Computed values

[LDA] polar Pca2₁ ZrO2 with cation-site fractions of 12.5% La and 12.5% Ta, stress-free, one quasi-random Zr24La4Ta4O64 cell (remark: not checked against measurements; the polar phase is strongly distorted): calculated band-gap energy (counting any defect levels) = 3.43 eV
[HSE06 on r²SCAN+rVV10 geometries] wurtzite ZnO with Ca on 25% of the cation sites, stress-free, one quasi-random Zn36Ca12O48 cell, lowest unconstrained path found for polarization reversal in 48 formula units: calculated band-gap energy (at the transition state) = 3.17 eV
[r²SCAN+rVV10] perovskite SrTiO3 with 1 Ge for Ti in 8 formula units, stress-free, space group R-3 (remark: not checked against measurements; its symmetry isn't settled): calculated band-gap energy = 2.36 eV
[HSE06 on r²SCAN+rVV10 geometries] wurtzite GaN with Sc on 33.3% of the cation sites, with the dopants filling whole columns along c, stress-free, Ga32Sc16N48 cell (remark: this method missed its lab check): calculated band-gap energy (counting any defect levels) = 3.80 eV